DFT results

Formula; Symmetry; Method; Electronic DOS in a window of about ±0.2 eV centered on the Fermi energy [states/eV per atom]; Spin polarization around the Fermi energy [%]; Largest on-site spin moment [μB]
Ni3Co3Fe2; #115; GGA-PBEsol; 0.770; -41.95; 2.645